Simulation summary

With r²SCAN+rVV10, we obtain for TiO2:Ga (rutile, 2 Ga_Ti + 1 V_O in 8 f.u.) (most stable configuration found, (101)-oriented film pseudomorphic on RuO2, P1 symmetry, axes of the ideal rutile cell) (remark: not checked against measurements; for one orientation of the dopants; undoped rutile TiO2 comes out much too soft; includes local shifts around the defects) a mean polar displacement of Ti along a of 0.049 Å, a mean polar displacement of Ti along b of 0.058 Å, a mean polar displacement of Ti along c of 0.065 Å and an ionic polarization from formal charges of 10.8 μC/cm². With DFT-LDA, we obtain for the 8-formula-unit BaTiO3 perovskite supercell with 2 Ca substituted for Ba (single quasirandom supercell, fully relaxed at zero pressure, P4mm phase, pseudocubic lattice parameters a ≤ b ≤ c) (remark: not checked against measurements; the perovskite cell's tilts and polarity may come from its cation order; includes local shifts around the defects) a mean polar displacement of Ti along a of 0.000 Å, a mean polar displacement of Ti along b of 0.000 Å and a mean polar displacement of Ti along c of 0.152 Å.